Computed values

Crystal & Case & Method & Remark & Log10 of the rate constant of desorption of the gaseous product in s⁻¹ (250 °C) & Log10 of the reaction probability per collision (250 °C) \\
\hline
methylated amorphous SiO$_{2}$ with 2.8 × 10¹⁴ Si-CH$_{3}$/cm² and 1.4 × 10¹⁴ OH/cm² (SiOCH model) & reaction [C4H9O3P]H* + Ru(EtCp)2 → [C4H9O3P]Ru(EtCp)* + EtCpH (Ru(EtCp)2 = bis(ethylcyclopentadienyl)ruthenium) at a full inhibitor layer of butylphosphonic acid (bound by BuPO3H2 + OH* → PC4H10O3* + H2O; 0.7 per nm²), 1.45 nm² cell, gas at 10 Pa & transition-state theory on r2SCAN+rVV10 & not checked against measurements; one patch of a glass that a learned potential made; the slab may have a lower form; with estimated vibrations & 7.1 & -16.2 \\